First-principles data

RuAs (ruthenium arsenide) in P63/mmc, #194 was studied in AM05, where its density of electronic states g(E) within roughly 0.2 eV on either side of the Fermi level equals 0.713 states/eV per atom and its mean Fermi speed equals 4.386 10⁵ m/s.
NiTe (nickel(II) telluride) in R-3m, #166 was studied in rev-vdW-DF2, where its ρ_calc equals 7.795 g cm⁻³, its average distance from each atom to its closest neighbor equals 2.478 Å, its lattice parameter a equals 3.816 Å, its lattice parameter c equals 18.89 Å and its mean Ni-site bond distance (CN = 6) equals 2.478 Å. In the lab, NiTe (NiAs type, P63/mmc) shows a density of 8.5 g/cm³ (X-ray density, X-ray powder diffraction).
Within DFT (PBE), Cd1 Pb1 S1 Se1 in P3m1, #156 is found to have a mean atomic volume of 32.8 Å^3/atom.
Al2 Ga1 In1 O6 in Cm, #8 (+1.5% (010) biaxial strain) was studied in DFT (PBEsol), where its electron effective mass equals 0.29 m₀.